Computed values

Task: estimate the DFT-PBEsol result for (Be, Hf)-codoped w-AlN with Be on 4.17% and Hf on 4.17% of cation sites (zero external stress, random alloy modelled by one Al44Be2Hf2N48 SQS, no domain walls) (remark: the same calculation in r2SCAN+rVV10 missed its lab check).
Answer: piezoelectric tensor component d33 7.3 pm/V, piezoelectric tensor component d31 -2.9 pm/V, piezoelectric tensor component d15 -3.0 pm/V and d33,f of a substrate-clamped film along the c axis 5.28 pm/V

Task: estimate the DFT-PBEsol result for polar orthorhombic (Pca21) HfO2 with Be on 6.25% of the cation sites and compensating vacancies on 3.12% of the O sites (zero stress, single Hf30Be2O62 SQS, single domain, axis 1 ∥ long axis, axis 3 ∥ P (fluorite reference)) (remark: not checked against measurements).
Answer: piezoelectric tensor component d33 -1.6 pm/V, piezoelectric tensor component d31 -2.8 pm/V, piezoelectric tensor component d32 -1.7 pm/V, piezoelectric tensor component d15 -0.3 pm/V, piezoelectric tensor component d24 10.2 pm/V and d33,f of a substrate-clamped film along the c axis -2.96 pm/V

Task: estimate the DFT-PBEsol result for polar o-HfO2 (Pca21) with 12.5% La on the cation sublattice in adjacent-site clusters and 3.12% compensating vacancies on the O sublattice (zero stress, Hf28La4O62 supercell, single domain, axis 1 ∥ long axis, axis 3 ∥ P (fluorite reference)) (remark: not checked against measurements; the polar phase is strongly distorted; uncertain, as one strain is very soft; functionals disagree widely).
Answer: piezoelectric tensor component d33 -1.1 pm/V

Q: What does hybrid DFT (HSE06) give for BeO (wurtzite), Mg content 50% of cation sites (zero external stress, random alloy modelled by one Be24Mg24O48 SQS, no domain walls) (remark: not checked against measurements)?
A: The piezoelectric tensor component d33 is 22.6 pm/V, the piezoelectric tensor component d31 is -9.0 pm/V, the piezoelectric tensor component d15 is -2.1 pm/V and the d33,f of a substrate-clamped film along the c axis is 11.70 pm/V.

Q: What does DFT (LDA) give for polar orthorhombic (Pca21) HfO2 with Mn on 3.12% of the cation sites and compensating vacancies on 1.56% of the O sites (stress-free, one quasi-random Hf31MnO63 cell, single domain, axis 1 the long one and 3 along the polarization as counted from fluorite) (remark: not checked against measurements)?
A: The piezoelectric tensor component d33 is -2.3 pm/V, the piezoelectric tensor component d31 is -1.3 pm/V, the piezoelectric tensor component d32 is -2.0 pm/V, the piezoelectric tensor component d15 is -1.6 pm/V, the piezoelectric tensor component d24 is 7.7 pm/V and the d33,f of a substrate-clamped film along the c axis is -3.44 pm/V.

Q: What does r2SCAN+rVV10 give for polar orthorhombic (Pca21) HfO2 with Fe on 18.8% of the cation sites and compensating vacancies on 4.69% of the O sites (zero stress, single Hf26Fe6O61 SQS, single domain, axis 1 ∥ long axis, axis 3 ∥ P (fluorite reference)) (remark: not checked against measurements)?
A: The piezoelectric tensor component d33 is -3.0 pm/V, the piezoelectric tensor component d31 is -4.7 pm/V, the piezoelectric tensor component d32 is -1.9 pm/V, the piezoelectric tensor component d15 is -2.5 pm/V, the piezoelectric tensor component d24 is 7.2 pm/V and the d33,f of a substrate-clamped film along the c axis is -4.52 pm/V.

Task: estimate the r2SCAN+rVV10 result for Al0.75Sc0.25N (wurtzite), La content 2.08% of cation sites (zero external stress, random alloy modelled by one Al35Sc12LaN48 SQS, no domain walls) (remark: this method missed its lab check).
Answer: piezoelectric tensor component d33 14.5 pm/V, piezoelectric tensor component d31 -5.5 pm/V, piezoelectric tensor component d15 -3.5 pm/V and d33,f of a substrate-clamped film along the c axis 8.89 pm/V

Task: estimate the DFT (r2SCAN) result for Ce-doped polar orthorhombic ZrO2 (Pca2₁) with Ce on 9.38% of cation sites (zero stress, single Zr29Ce3O64 SQS, single domain, axis 1 ∥ long axis, axis 3 ∥ P (fluorite reference)) (remark: not checked against measurements).
Answer: piezoelectric tensor component d33 -2.4 pm/V, piezoelectric tensor component d31 -3.6 pm/V, piezoelectric tensor component d32 -2.7 pm/V, piezoelectric tensor component d15 -3.3 pm/V, piezoelectric tensor component d24 9.2 pm/V and d33,f of a substrate-clamped film along the c axis -4.34 pm/V

Q: What does hybrid DFT (HSE06) give for polar o-phase Hf0.5Zr0.5O2 (Pca2_1) doped with Ca on 3.12% of cation sites, with 1.56% of the O sites vacant for charge compensation and a further 3.12% vacant uncompensated (zero stress, single Zr16Hf15CaO61 SQS, single domain, axis 1 ∥ long axis, axis 3 ∥ P (fluorite reference)) (remark: not checked against measurements)?
A: The piezoelectric tensor component d33 is -1.1 pm/V, the piezoelectric tensor component d31 is -2.7 pm/V, the piezoelectric tensor component d32 is -1.9 pm/V, the piezoelectric tensor component d15 is -1.1 pm/V, the piezoelectric tensor component d24 is 7.6 pm/V and the d33,f of a substrate-clamped film along the c axis is -2.52 pm/V.

Task: estimate the DFT (LDA) result for Al0.83Sc0.17N (wurtzite), Lu content 8.33% of cation sites (zero external stress, random alloy modelled by one Al36Sc8Lu4N48 SQS, no domain walls) (remark: the same calculation in r2SCAN+rVV10 missed its lab check).
Answer: piezoelectric tensor component d33 18.1 pm/V, piezoelectric tensor component d31 -6.8 pm/V, piezoelectric tensor component d15 -3.0 pm/V and d33,f of a substrate-clamped film along the c axis 10.25 pm/V

Task: estimate the DFT-PBEsol result for Al0.67Sc0.33N (wurtzite), Ga content 33.3% of cation sites (zero external stress, random alloy modelled by one Sc16Al16Ga16N48 SQS, no domain walls) (remark: the same calculation in r2SCAN+rVV10 missed its lab check).
Answer: piezoelectric tensor component d33 18.7 pm/V, piezoelectric tensor component d31 -7.0 pm/V, piezoelectric tensor component d15 -3.2 pm/V and d33,f of a substrate-clamped film along the c axis 10.17 pm/V

Q: What does DFT-PBEsol give for BeO (wurtzite), Zn content 33.3% of cation sites (zero external stress, random alloy modelled by one Be32Zn16O48 SQS, no domain walls) (remark: not checked against measurements)?
A: The piezoelectric tensor component d33 is 3.1 pm/V, the piezoelectric tensor component d31 is -1.7 pm/V, the piezoelectric tensor component d15 is -3.0 pm/V and the d33,f of a substrate-clamped film along the c axis is 1.98 pm/V.

Task: estimate the r2SCAN+rVV10 result for polar orthorhombic (Pca21) ZrO2 with Sr on 6.25% of the cation sites and compensating vacancies on 3.12% of the O sites (zero stress, single Zr30Sr2O62 SQS, single domain, axis 1 ∥ long axis, axis 3 ∥ P (fluorite reference)) (remark: not checked against measurements).
Answer: piezoelectric tensor component d33 -2.8 pm/V, piezoelectric tensor component d31 -0.7 pm/V, piezoelectric tensor component d32 -5.1 pm/V, piezoelectric tensor component d15 -4.1 pm/V, piezoelectric tensor component d24 6.9 pm/V and d33,f of a substrate-clamped film along the c axis -4.72 pm/V

Task: estimate the DFT (LDA) result for Pca2₁ HfO2 with Mg on 6.25% and Ta on 12.5% of the cation sites (zero stress, single Hf26Ta4Mg2O64 SQS, single domain, axis 1 ∥ long axis, axis 3 ∥ P (fluorite reference)) (remark: not checked against measurements).
Answer: piezoelectric tensor component d33 -2.5 pm/V, piezoelectric tensor component d31 -2.4 pm/V, piezoelectric tensor component d32 -1.8 pm/V, piezoelectric tensor component d15 -1.9 pm/V, piezoelectric tensor component d24 7.7 pm/V and d33,f of a substrate-clamped film along the c axis -3.86 pm/V

Task: estimate the DFT (r2SCAN) result for Ga0.75Sc0.25N (wurtzite), In content 12.5% of cation sites (zero external stress, random alloy modelled by one Ga30Sc12In6N48 SQS, no domain walls) (remark: the same calculation in r2SCAN+rVV10 missed its lab check).
Answer: piezoelectric tensor component d33 9.1 pm/V, piezoelectric tensor component d31 -3.7 pm/V, piezoelectric tensor component d15 -3.5 pm/V and d33,f of a substrate-clamped film along the c axis 5.70 pm/V

Task: estimate the r2SCAN+rVV10 result for Pca2_1 HfO2:W with 6.25% W and 3.12% charge-compensating vacancies, both on the cation sublattice (zero stress, single Hf29W2O64 SQS, single domain, axis 1 ∥ long axis, axis 3 ∥ P (fluorite reference)) (remark: not checked against measurements).
Answer: piezoelectric tensor component d33 -2.6 pm/V, piezoelectric tensor component d31 -5.1 pm/V, piezoelectric tensor component d32 -1.8 pm/V, piezoelectric tensor component d15 -3.6 pm/V, piezoelectric tensor component d24 5.6 pm/V and d33,f of a substrate-clamped film along the c axis -4.58 pm/V